Calculated properties

* the gas-phase addition MoOCl4 + HF → Mo(OH)Cl4F: PW6B95-D3(BJ)//ωB97X-D3(BJ) (remark: not checked against measurements) enthalpy barrier at 298 K with respect to the free reactants on the singlet potential energy surface 100.9 kJ/mol
* diamond cubic Si (Fd-3m), Au on Si's site next to In on Si's site, charge -1, spin 1/2, about Cs symmetry, nucleus: Si with 4 Si at 2.32 to 2.36 Å, 4.7 Å from the atom with the most spin, mean of 2 alike: r²SCAN on HSE06 geometries (remark: the isotropic part lacks core polarization) A_iso(²⁹Si) -16.6 MHz, ²⁹Si anisotropic hyperfine parameter b (with A∥ = a + 2b) -2.67 MHz
* SiO2(101) (α-cristobalite, 4.9 single silanols/nm²), reaction O-H* + POCl3 → O-POCl2* + HCl (first ligand exchange), simulation cell of area 1.63 nm²: rev-vdW-DF2//r²SCAN+rVV10 (remark: r2SCAN+rVV10 missed its lab check on barriers) transition-state energy above the adsorbed reactants 1.50 eV, saddle-point energy relative to the reactant asymptote 0.90 eV, reverse energy barrier from the product state before desorption 1.97 eV
* hafnon (HfSiO4), hafnium-site titanium, charge -1, spin 1/2, about D2d symmetry, nucleus: O with 1 Si at 1.62 Å and 2 Hf at 2.12 to 2.25 Å, 4.05 Å from the atom with the most spin, mean of 8 alike: r²SCAN on HSE06 geometries (remark: the sign means little, as η is near 1) CQ(¹⁷O) -2.66 MHz
* clean (0001) surface of cobalt, O atom (bonded to C, and to 3 Co of the surface) of intact adsorbed butanal, adsorbed at an areal density of 1.19/nm²: PBEsol ΔSCF on r²SCAN+rVV10 geometries (remark: not checked against measurements) core-level O 1s binding-energy shift (relative to O bonded to C in gaseous butanal, after adding the adsorbate-free surface's work function) -1.57 eV
* interstitial H in amorphous In-Ga-Mg oxide (In:Ga:Mg = 1:1:1), mean over samples, Fermi level at the conduction band minimum, against ½H2: HSE06 hybrid DFT (remark: a learned potential made the glass; the activation energy is too high, to judge by measurements on In-Ga-Zn oxides) sum of the lowest formation energy and the long-range migration barrier, charge +1 0.71 eV
* HfO2 (Pca21), Zr on Hf's site, charge -1, spin 1/2, about C1 symmetry, nucleus: Hf with 7 O at 2.06 to 2.22 Å, 3.51 Å from the atom with the most spin: PBEsol on HSE06 geometries (remark: the electron may be partly the host's own) Voronoi spin population of the atom 0.021 electrons
* sliding parallel WSi2N4 bilayer, from AbBcBbA BcCaCcB to AbBcBbA CaAbAaC stacking, with -4% biaxial strain applied, stacking notation starts at the bottom, capitals mark anions: rev-vdW-DF2 (remark: not checked against measurements) unit-cell parameter frozen at the single-layer value for the imposed strain 2.793 Å, change in electrostatic potential difference across the slab (vacuum above minus vacuum below) -174.9 mV, magnitude of ΔP_2D/2 on switching (out-of-plane dipole per unit area) 0.774 pC/m, interlayer shear strength 388 MPa, C11 component of the monolayer's 2D stiffness tensor 703.6 N/m, C12 component of the monolayer's 2D stiffness tensor 234.7 N/m
* zinc-blende InP (F-43m), Cd on In's site next to Sn on In's site, charge 0, atom: Sn with 4 P at 2.50 to 2.53 Å, part of the defect: r2SCAN meta-GGA ground-state q_Bader(Sn) 1.01 e
* polar orthorhombic (Pca21) Hf0.5Zr0.5O2 with Ta on 12.5% of the cation sites and N on 6.25% of the anion sites, stress-free, one quasi-random Hf14Zr14Ta4O60N4 cell, single domain, axis 1 the long one and 3 along the polarization as counted from fluorite: DFT (PBEsol) (remark: not checked against measurements) elastic tensor component C11 386 GPa, elastic tensor component C22 397 GPa, elastic tensor component C33 394 GPa, elastic tensor component C23 136 GPa, elastic tensor component C13 118 GPa, elastic tensor component C12 149 GPa
* molecular N2 interstitial defect in amorphous InGaO (In/Ga = 1/5): HSE06 hybrid DFT (remark: a learned potential made the glass; not checked against measurements; a lower hop is often missed; one hop doesn't show how mobile it is) standard deviation σ over sites neighbouring voids of the smallest energy barrier for N2 to reach another site in one jump in the 0 charge state 0.78 eV
* Co(CO)3(NO)(ads) → Co(CO)3(ads) + NO(ads) on CoSi(100) (Co/Si termination, Co precoverage 20.5 nm⁻²), A = 1.17 nm²: harmonic transition-state theory on r²SCAN+rVV10//rev-vdW-DF2 (remark: the same calculation in rev-vdW-DF2 missed its lab check on clean surfaces' barriers; the energy of spin polarization is rev-vdW-DF2's; the slab's lower magnetic state isn't used; may be too fast, as any rise to the separated fragments isn't counted) base-10 logarithm of the reactive sticking coefficient at 300 °C 0.0
* ordered Hf0.5Zr0.5O2 (#7), hafnium-site strontium complexed with hafnium-site tantalum, polar orthorhombic phase, Hf and Zr in alternate (001) planes, charge -1, atom: Sr with 8 O at 2.26 to 3.08 Å, part of the defect: PBEsol ΔSCF on r²SCAN geometries (remark: such values missed their lab check, which had only other elements) Sr 3d binding energy minus that of strontium substituting for hafnium in charge state -2 0.21 eV
* zinc-blende CdTe (F-43m), Pd on Cd's site: r²SCAN+rVV10 (remark: the spin is unsure) Pd site-projected magnetic moment inside the PAW augmentation sphere, defect charge -1 0.45 Bohr magnetons
* N-for-Si substitution near the SiO2/Si(001) interface, 8.9 Å deep on the Si side of interface 1, 4 Si bonds at the site: TASK (remark: one site in one model; the same calculation in HSE06 missed its lab check) Hubbard U of the defect level, U_eff, with q = 0 as the middle charge state 0.71 eV
* clean (110) surface of In0.5Ga0.5As, surface As atom (bonded to Ga and In, and to N of the adsorbate; 1.2 Å above the adsorbate-free surface's top heavy atom) beside reacted NF3 (split into F2N (on As) and F (on Ga and In)), adsorbed at an areal density of 0.69/nm²: r²SCAN+rVV10 (remark: the alloy is an ordered stand-in; other products may be lower) bond length d(As-Ga) 2.45 Å, bond length d(As-In) 2.68 Å, surface–adsorbate As–N bond length 2.01 Å